Calculated properties

Task: estimate the PBEsol result for NiCu [Pmma].
Answer: density of states within about 0.4 eV of the Fermi level 1.506 states/eV per atom

Task: estimate the MACE-MPA-0 (machine-learned potential) result for Zr2TiPt9 [P-3m1].
Answer: volume 16 Å³/atom